Calculated properties

[GGA-PBEsol] OPRhY (#129), (100) surface, film 5.9 angstroms in thickness: WF = 4.19 eV